DFT results

Q: What does LAK with a full core hole on r²SCAN geometries give for an O atom (neighbours Ga at 1.96 Å (which has 5 O), Zn at 1.97 Å (4 O), In at 2.11 Å (6 O), In at 2.23 Å (6 O)) in amorphous InGaZnO₄ (quenched sample no. 2, free of defects, convolved with a 1 eV broadening function, energies calibrated on the observed peak of ZnO) (remark: such values missed their lab check; a learned potential made the glass)?
A: The O K-edge absorption onset at a cross section of 0.25 Mb is 532.30 eV, the normalized first moment of the O K-edge XAS spectrum over 528–548 eV is 538.58 eV, the oxygen K-edge absorption peak energy (1st of 3 peaks) is 534.5 eV, the energy position of oxygen K-edge XANES peak 2 of 3 is 538.7 eV and the energy of the 3rd of 3 absorption maxima at the oxygen K edge is 541.4 eV.